Simulation summary

1. SiF3CH3 adsorbed on Mo(110): rev-vdW-DF2 (remark: this method missed its lab check on binding energies) harmonic free energy of adsorption at 10 Pa and 200 °C 0.81 eV, harmonic free energy of adsorption at 10 Pa and 300 °C 1.03 eV, harmonic free energy of adsorption at 10 Pa and 400 °C 1.25 eV